Calculated properties

## GdWO₄Cl (C2/m)
r2SCAN results
effective electron mass at 10° to the a direction: 1.3 m0
electron effective mass along b: 1.6 m0
conduction-band effective mass at 10° from the normal to the (001) plane: 2.1 m0

## LiCa₂NpSe₄ (P2/m)
r²SCAN+rVV10 results
electron effective mass along b: 0.11 m0
m_e* along [101]: 0.34 m0
m_e* along [101̄]: 4.0 m0

## Cs₃Mn₂SnBr₉ (P3̄m1)
r²SCAN+U+rVV10 results
electron effective mass in the ab plane: 0.34 m0
electron effective mass m_e* along the c direction: 0.51 m0

## YAg(SeO4)2 (R-3)
r2SCAN results
electron effective mass in the ab plane: 0.48 m0
electron effective mass m_e* along the c direction: 0.56 m0

## GaAlAsP (R3m)
r2SCAN results
electron effective mass in the ab plane: 0.33 m0
electron effective mass m_e* along the c direction: 0.23 m0

## PuSbO₅ (C2/c)
r2SCAN results
effective mass of electrons at an angle of 18° to the normal of the (100) plane: 2.6 m0
electron effective mass along b: 9.0 m0
electron effective mass in a direction tilted 18 degrees from the c axis: 10 m0

## C₁₂H₁₀Mn₂N₄O₁₀ (P2₁/c)
r²SCAN+rVV10 results
effective mass of electrons at an angle of 4° to the normal of the (100) plane: 12 m0
electron effective mass along b: 15 m0
electron effective mass in a direction tilted 4 degrees from the c axis: 29 m0

## Ca₃Ge₄ (P6₃/m)
r2SCAN results
electron effective mass in the ab plane: 2.1 m0
electron effective mass m_e* along the c direction: 0.72 m0

## Li₂ZrF₆ (P3̄1m)
r2SCAN results
electron effective mass in the ab plane: 8.1 m0
electron effective mass m_e* along the c direction: 16 m0

## Cu₂CoBr₄ (I4̄2m)
r²SCAN+U+rVV10 results
electron effective mass in the ab plane: 11 m0
electron effective mass m_e* along the c direction: 6.3 m0

## LiHgCl₃ (Cmc2₁)
r²SCAN+rVV10 results
electron effective mass m_e* along the c direction: 0.43 m0
a-axis electron effective mass: 0.50 m0
electron effective mass along b: 0.70 m0

## HgIn₄P₄S (R3m)
r²SCAN+rVV10 results
electron effective mass in the ab plane: 0.088 m0
electron effective mass m_e* along the c direction: 0.080 m0